DFT results

Formula, Case, Theory, Remark, Result
hydroxylated m-HfO2(-111) slab with 2.3 singly coordinated and 2.3 bridge-bonded OH groups per nm² of surface, "Si atom (bonded to 2 C and Cl, and to O of the surface) of intact adsorbed SiMe2Cl2, surface coverage 0.76 nm⁻²", r2SCAN+rVV10, "partly dissociated, with a bond stretched by over 18%; at best metastable, as a reacted form is lower", minimum Si–C bond length 1.85 Å; largest bond length d(Si–C) 1.87 Å; Si-Cl bond distance 2.21 Å; Si–O bond length to the surface 1.71 Å; vertical distance above the highest heavy atom of the adsorbate-free surface 1.6 Å
"4H-SiC (11-20), clean", "Si atom (bonded to 3 C and N) of intact adsorbed SiMe3(NMe2), surface coverage 0.93 nm⁻²", r2SCAN+rVV10, "at best metastable, as a reacted form is lower", minimum Si–C bond length 1.86 Å; largest bond length d(Si–C) 1.88 Å; Si-N bond distance 1.89 Å; vertical distance above the highest heavy atom of the adsorbate-free surface 3.0 Å